The (01-12) facet of AuHf2(PO4)3 (No. 167) was studied in DFT-r2SCAN, where its ionization potential (IP) equals 7.13 eV.

The (100) facet of Cs2CuSbSe4 (No. 82) was studied in DFT-r2SCAN, where its ionization potential (IP) equals 4.94 eV.